Calculated properties

| Formula | Space group | Method | E_f [eV atom⁻¹] |
|---|---|---|---|
| Tl2PbI4 | C2/m | GGA-PBEsol | -0.76 |